First-principles data

Task: estimate the DFT (PBEsol) result for a neutral C monovacancy (VC) in K2MgC2O6 in R-3m (33-site supercell) (remark: doubtful).
Answer: total magnetization of the cell 4 Bohr magnetons and highest spin moment of any atom 1.302 Bohr magnetons

Task: estimate the DFT (r2SCAN) result for neutral interstitial H (H_i) in BaOsCoO6 in P312 (27-site supercell).
Answer: total magnetization of the cell 4 Bohr magnetons and highest spin moment of any atom 0.907 Bohr magnetons

Task: estimate the TASK result for Sb replacing Si (SbSi) in β-dimagnesium silicate (1-in-4 replacement).
Answer: total magnetization of the cell 0.995 Bohr magnetons and highest spin moment of any atom 0.258 Bohr magnetons

Q: What does DFT (r2SCAN) give for a neutral Ga monovacancy (VGa) (site 2 of 5) in Ga5Al3P5As3 in P1 (32-site supercell) (remark: doubtful: the moment doesn't fit the electron count, so bands are partly filled on this k-mesh)?
A: The total magnetization of the cell is 0.774 Bohr magnetons and the highest spin moment of any atom is 0.124 Bohr magnetons.

Task: estimate the SCAN+rVV10 result for Cl replacing F (ClF) in FrRhF6 in R-3 (1-in-18 replacement).
Answer: total magnetization of the cell 6 Bohr magnetons and highest spin moment of any atom 1.238 Bohr magnetons

Task: estimate the r2SCAN+rVV10 result for As replacing Ag (AsAg) in delafossite silver aluminium oxide in R-3m (1-in-7 replacement).
Answer: total magnetization of the cell 2 Bohr magnetons

Q: What does PBEsol+SOC give for a neutral Ga monovacancy (VGa) (site 2 of 3) in Ga3Al3N5P in Pm (24-site supercell)?
A: The total magnetization of the cell is 0.984 Bohr magnetons, the highest spin moment of any atom is 0.335 Bohr magnetons and the largest magnitude of the atomic orbital moment μ_L is 0.000 Bohr magnetons.

Q: What does r2SCAN+D3(BJ)-ATM give for a neutral Ga monovacancy (VGa) (site 2 of 2) in HgGa2Se3Te in P1 (35-site supercell)?
A: The total magnetization of the cell is 1 Bohr magnetons and the highest spin moment of any atom is 0.309 Bohr magnetons.